Simulation summary

Formula; Method; Interface energy per unit area [J/m2]
Ca in contact with CdSe (0001̄); r2SCAN; -3.99